Calculated properties

* K6Tl3Cl14 (space group P3): HSE06 computed least direct gap 1.14 eV, computed band gap with spin-orbit coupling 1.08 eV
* cobalt disilicide (space group Cmce, #64): r2SCAN states at the Fermi level per eV per atom of its element (Co 3d) 0.36, states at the Fermi level per eV per atom of its element (Si 3p) 0.11
* Ba2Pd3Sn (space group R-3m): r2SCAN wavelength (dip in reflectance) 580 nm, reflectance (dip in reflectance) 41 %
* PdRuSn2Sr (space group P4/nmm, #129): r2SCAN electrons per atom (filled shells, Ru 4d) 7.7, band centre from the Fermi level (filled shells, Ru 4d) -1.49 eV, electrons per atom (filled shells, Pd 4d) 9.4, band centre from the Fermi level (filled shells, Pd 4d) -3.30 eV, electrons per atom (filled shells, Sn 5s) 1.5, band centre from the Fermi level (filled shells, Sn 5s) -7.51 eV
* MoO2Sn (space group P2/c, #13): r2SCAN+U mean Bader charge (Sn) 0.68 e, mean Bader charge (Mo) 1.93 e, mean Bader charge (O) -1.31 e
* CrO13Pb4Sb3 (space group R3m, #160): r2SCAN+U mean electron mass 0.31 electron masses
* Sr2Mg3ZnSn4 (space group P-4m2): r2SCAN field gradient Vzz (Sr) 2.49 ×10²¹ V/m², field gradient's asymmetry (Sr) 0.29, quadrupole coupling size (Sr) 18.3 MHz, highest NQR line (Sr) 3.04 MHz, field gradient Vzz (Zn) -0.70 ×10²¹ V/m², field gradient's asymmetry (Zn) 0.00
* Au2BaO2 (space group I41/amd, #141): r2SCAN computed band gap 2.0 eV
* hafnium (space group Fmm2, #42): r2SCAN net moment 0.1 μB per atom
* Pd2Au3Zn4 (space group C2/m): r2SCAN mean interband ε2 from 800 to 2500 nm 25
* N7Pa3Pu (space group Cmcm, #63): HSE06 computed band gap 1.7 eV
* C13H21ClO4 (space group P-1, #2): HSE06 computed least direct gap 5.52 eV, computed band gap with spin-orbit coupling 5.52 eV
* Na2GeO2(OH)2·5H2O (space group P21, #4): r2SCAN+rVV10 mean Bader basin volume (Na) 8.5 Å³, mean Bader basin volume (Ge) 8.1 Å³, mean Bader basin volume (O) 17.8 Å³, mean Bader basin volume (H) 1.7 Å³
* CrFeP (space group Pnma, #62): r2SCAN elastic constant (C44) 155 GPa, elastic constant (C55) 154 GPa, elastic constant (C66) 141 GPa
* Mg3Rh3Sb (space group R-3m, #166): r2SCAN mean Bader basin volume (Mg) 5.9 Å³, mean Bader basin volume (Rh) 26.1 Å³, mean Bader basin volume (Sb) 23.5 Å³
* Ca8NiAu2 (space group C2/m): r2SCAN states at the Fermi level 0.74 per eV per atom
* GaNi2Sc3 (space group P4/mmm, #123): r2SCAN field gradient Vzz (Ni) 0.19 ×10²¹ V/m², field gradient's asymmetry (Ni) 0.00, quadrupole coupling size (Ni) 0.758 MHz, highest NQR line (Ni) 0.379 MHz, field gradient Vzz (Ga) -3.76 ×10²¹ V/m², field gradient's asymmetry (Ga) 0.00
* Ba3Pt2Sn4 (space group C2/m, #12): r2SCAN shear modulus 16.7 GPa, Young's modulus 45.0 GPa, Poisson ratio 0.35, density 7.62 g/cm³, hydrostatic bulk modulus 47.4 GPa, universal anisotropy index 1.7
* Zn2SiO4 (space group Pbca): HSE06 computed least direct gap 4.65 eV, computed band gap with spin-orbit coupling 4.65 eV [lab value: Zn2SiO4 (willemite, R-3): band gap = 5.4 eV]
* Br6MnV2 (space group C2/m, #12): r2SCAN+U+rVV10 electron mass (along b) 0.68 m_e, electron mass (along a) 22 m_e
* Ge3IrY4 (space group Pmm2, #25), Ir-193 Moessbauer spectrometry: r2SCAN isomer shift against Ir metal (Ir) 1.52 mm/s
* C14H11ClN2OS (space group P-1): r2SCAN+rVV10 shear modulus 5.3 GPa, Young's modulus 14.0 GPa, Poisson ratio 0.31, density 1.54 g/cm³, hydrostatic bulk modulus 11.3 GPa, universal anisotropy index 3.3
* HgMnS2 (space group R-3m, #166): r2SCAN largest spin moment within a sphere 3.10 μB
* La4Sb2Te (space group I-42d, #122): r2SCAN+rVV10 electrons per atom (filled shells, La 5d) 2.3, band centre from the Fermi level (filled shells, La 5d) -2.05 eV, electrons per atom (filled shells, La 4f) 0.1, band centre from the Fermi level (filled shells, La 4f) -1.70 eV, electrons per atom (filled shells, Sb 5s) 1.5, band centre from the Fermi level (filled shells, Sb 5s) -9.27 eV